First-principles data

With r2SCAN with a full core hole, we obtain for an O atom (neighbours Zn at 1.84 Å (which has 3 O), Ga at 1.86 Å (4 O), Zn at 1.90 Å (4 O); 3.05 Å from the defect) at an O vacancy (charge +2; the missing O was bonded to 2 Ga and 1 Zn; nearest metals Zn at 2.8 Å, Ga at 3.0 Å, Ga at 3.1 Å, Ga at 3.1 Å and Zn at 3.1 Å) in amorphous InGaZnO4 of low density (5.24 g/cm³) (1 eV broadening, energy scale calibrated to ZnO's measured peak) (remark: such values missed their lab check; a learned potential made the glass; includes a lasting rearrangement of the glass) an onset of the O K-edge absorption (where the cross-section reaches 0.25 Mb) of 532.18 eV, a centroid of the O K-edge absorption (over 528 to 548 eV) of 538.70 eV, a peak energy of the O K-edge absorption (1st of 3 peaks) of 535.1 eV, a peak energy of the O K-edge absorption (2nd of 3 peaks) of 539.6 eV and a peak energy of the O K-edge absorption (3rd of 3 peaks) of 543.9 eV.
Calculations on gaseous BaF⁻ (anion of: barium monofluoride) with ωB97M-V//ωB97X-D3(BJ) yield a ground-state spin multiplicity of 1.
Calculations on gaseous Si(NMe2)2(OH)⁺ (singlet, cation of: bis(dimethylamido)(hydroxo)silicon) with ωB97X-D3(BJ) yield a zero-point energy of 4.998 eV.
With harmonic transition-state theory on rev-vdW-DF2, we obtain for the loss of one F atom from adsorbed SiH3F to the Ru(0001) surface, leaving SiH3* and F* (remark: this method missed its lab check on barriers; it probably has a faster way to split; only an estimate, as no saddle converged; a reactant or product has no intact minimum) a log10 of the backward rate constant in s⁻¹ (300 °C, per site at unit coverages) of 8.1.